Computed values

Formula & Symmetry & Functional & Result \\
\hline
tetragonal Rb2KMg2F7 & No. 139 & DFT-r2SCAN & effective hole mass parallel to the ab plane 8.1 m₀ \\
triclinic C15H13ClN4O & No. 2 & r²SCAN+rVV10 & hole effective mass at 2° from [1−11] 2.4 m₀; hole mass mh at 16° off the b-axis 36 m₀ \\
monoclinic C14H18N4O2S2Si & No. 5 & r²SCAN+rVV10 & hole effective mass mh* at 2° from [001] 1.6 m₀; hole effective mass at 2 degrees from the direction perpendicular to the bc plane 17 m₀; effective mass of holes in the b direction 27 m₀ \\
monoclinic CH8BLiN2O & No. 15 & r²SCAN+rVV10 & effective mass of holes in the b direction 9.4 m₀; hole effective mass at 2° from [101] 14 m₀; hole effective mass at 8° from [10−1] 27 m₀ \\
orthorhombic neodymium oxyfluoride (NdOF) & No. 62 & DFT-r2SCAN & effective mass of holes in the b direction 1.3 m₀; mh* (∥ c) 1.3 m₀; hole effective mass along a 3.8 m₀ \\
tetragonal Ba4PuN5 & No. 79 & DFT-r2SCAN & effective hole mass parallel to the ab plane 0.88 m₀; mh* (∥ c) 1.9 m₀ \\
trigonal SrTaSbO6 & No. 163 & DFT-r2SCAN & effective hole mass parallel to the ab plane 7.0 m₀; mh* (∥ c) 6.9 m₀ \\
monoclinic lead indium tantalate (Pb2InTaO6) & No. 12 & DFT-r2SCAN & effective mass of holes in the b direction 0.92 m₀; hole effective mass at 3 degrees from the direction perpendicular to the bc plane 1.3 m₀; hole effective mass mh* at 3° from [001] 2.8 m₀ \\
monoclinic CsSc(CO3)2 & No. 15 & DFT-r2SCAN & effective mass of holes in the b direction 3.3 m₀; hole effective mass at 3° from the a axis 3.6 m₀; hole effective mass at 3 degrees from the direction perpendicular to the ab plane 36 m₀ \\
triclinic C7H5BrN2S & No. 2 & r²SCAN+rVV10 & hole effective mass at 16° from [1−10] 3.3 m₀; hole effective mass at 10° from [101] 9.8 m₀; hole effective mass at 15° from [110] 23 m₀ \\
orthorhombic MgCr2O(PO4)2 & No. 62 & r²SCAN+U & effective mass of holes in the b direction 2.7 m₀ \\
trigonal Sr4Rh2HfO9 & No. 150 & DFT-r2SCAN & mh* (∥ c) 3.6 m₀ \\
monoclinic Na2LiTlF6 & No. 14 & DFT-r2SCAN & hole effective mass at 6 degrees from the direction perpendicular to the ab plane 6.8 m₀; effective mass of holes in the b direction 13 m₀; hole effective mass at 6° from the a axis 24 m₀ \\
trigonal Ti2NbO6 & No. 162 & r²SCAN+U & effective hole mass parallel to the ab plane 2.8 m₀; mh* (∥ c) 10 m₀ \\
monoclinic C5H3ClCuNS & No. 14 & r²SCAN+rVV10 & mh* (∥ c) 2.7 m₀; effective mass of holes in the b direction 8.5 m₀ \\
lizardite (Mg3Si2O5(OH)4) & No. 157 & r²SCAN+rVV10 & effective hole mass parallel to the ab plane 2.8 m₀ \\